Simulation summary

Ni$_5$Pd (Cmmm); r²SCAN; max. atomic moment: 0.86 Bohr magnetons; saturation magnetization: 0.71 T; absolute DOS spin polarization at E$_F$: 77 %; energy advantage of parallel spin alignment over the best alternative arrangement: 82 meV per magnetic atom
Pr$_2$Zn$_2$I (P-6m2); r2SCAN+rVV10 (remark: 4f moments left out; the magnetic order is undecided); max. atomic moment: 0.14 Bohr magnetons; saturation magnetization: 0.00 T; absolute DOS spin polarization at E$_F$: 0.00 %; energy advantage of parallel spin alignment over the best alternative arrangement: -6 meV per magnetic atom